DFT results

ordered CdSe0.5Te0.5 (R3m) / r²SCAN+SOC / cell volume per atom 32.0 A^3/atom
ZnHgTe2 (R3m), +1% biaxial strain in the (0001) plane / r²SCAN+SOC / cell volume per atom 32.2 A^3/atom
BrCdCsI2 (Pmm2) / PBEsol / cell volume per atom 37.5 A^3/atom
Hf3NbO8 (P-4m2), -2% biaxial strain parallel to (001) / PBE / cell volume per atom 10.9 A^3/atom
BaSrTi2O6 (Pm), +1.6% biaxial strain in the (100) plane / PBEsol / cell volume per atom 12.5 A^3/atom
NbO6ScSr2 (Pmm2) / PBEsol / cell volume per atom 13.2 A^3/atom
BiSb3Se2Te4 (Cm), [010] axis strained uniaxially by +2.25% / PET-MAD-S 1.6+D3(BJ) (machine-learned potential) / cell volume per atom 31.6 A^3/atom
BaO6SrZr2 (Imm2), external pressure of 20 GPa / PBEsol / cell volume per atom 12.8 A^3/atom